B2GP-PLYP-D3(BJ)//ωB97X-D3(BJ) run on gaseous Ni(vtms)(CO)2, name: dicarbonyl(vinyltrimethylsilane)nickel (remark: not checked against measurements; the double hybrid and the other functionals disagree) finished: first vertical ionization energy = 9.29 eV, adiabatic ionisation energy = 8.91 eV
r2SCAN ΔSCF run on wurtzite aluminium nitride (space group P63mc), pair made of nitrogen-site sulfur and an aluminum vacancy, charge -2, atom: Al with 3 N at 1.87 to 1.88 Å and 1 S at 2.20 Å, 2.2 Å from the defect (remark: such values missed their lab check, which had only other elements) finished: ΔEB(Al 2p) relative to the perfect crystal = -0.73 eV, initial-state component of the aluminum 2p XPS chemical shift, referenced to the defect-free host = -0.58 eV, final-state term of the Al 2p CLS (referenced to the defect-free bulk) = -0.15 eV
r2SCAN-D4//PBE0-D3(BJ) run on gas-phase reaction Ga(NMe2)2(OiPr) → Ga(NMe2)(OiPr) + NMe2 (remark: not checked against measurements) finished: BDE at 298 K = 268.5 kJ/mol
DFT-r2SCAN run on H_i in a-In-Ga-O (In:Ga = 2:1), -1 charge, hydroxyl H on an O linked to Ga at 1.94 Å and In at 2.26, 2.50 Å, next O at 1.9 Å from H (remark: a learned potential made the glass; this method's wavenumbers just missed their lab check) finished: harmonic O-H stretching frequency = 3374 cm⁻¹, O–H distance = 0.983 Å, Bader charge of the hydrogen atom = 0.61 e
r2SCAN+rVV10 run on originally adsorbate-free amorphous HfO2 following an uptake of 10.0 HBr per nm², 1.20 nm² supercell (remark: a rebuilt layer, which a real surface needn't reach; one patch of a glass that a learned potential made) finished: vacuum-referenced VBM of the slab's upper half = -7.33 eV, lowest empty level of the top half of the slab, measured from vacuum = -3.78 eV
scalar-relativistic CCSD(T) run on Cs + Pt system (two neutral atoms in free space), lowest electronic state obtained, classical binary collision, repulsive part of the potential only, energy in the centre-of-mass frame (remark: not checked against measurements) finished: transport cross-section σtr at E = 100 eV = 5.75 Å², transport cross-section σtr at E = 300 eV = 3.88 Å²
LAK on r2SCAN geometries run on amorphous mixed oxide of indium, gallium and zinc in the atomic proportions 3:1:2, O atom (neighbours Zn at 1.99 Å (which has 4 O), In at 2.03 Å (4 O), In at 2.33 Å (4 O), In at 2.38 Å (6 O); 3.02 Å from the defect) at an O vacancy (charge +1; the missing O was bonded to 3 In; nearest metals In at 2.1 Å, In at 2.3 Å, In at 3.0 Å, Zn at 3.4 Å and Zn at 3.4 Å) (remark: not checked against measurements; a learned potential made the glass; it may ionize in a larger cell; this form is never the stable one in HSE06) finished: isotropic hyperfine interaction constant of the ¹⁷O nucleus = -91.0 MHz, principal ¹⁷O hyperfine coupling constant of smallest magnitude = -74.0 MHz, principal value of A(¹⁷O) with the second-largest magnitude = -75.0 MHz, largest-magnitude ¹⁷O A-tensor principal component = -124 MHz
r2SCAN+rVV10 run on Al0.75Sc0.25N in the flat-layer P6_3/mmc-type hexagonal structure (planarity imposed), 16.7% of cation sites occupied by Y, Al28Sc12Y8N48 SQS supercell, one configuration, coherent with wurtzite (0001) at -1% biaxial strain finished: ECN(Al) = 3.3, mean bond length at Al sites = 1.853 Å, ECN(Y) = 4.3, mean bond length at Y sites = 2.186 Å, ECN(Sc) = 4.2, mean bond length at Sc sites = 2.055 Å